r²SCAN run on Ga4Co3Mn in P4/mmm finished: magnetic moment = 0.27 μB per atom
r²SCAN run on Al3Pd12Fe in P4/mmm finished: magnetic moment = 0.00 μB per atom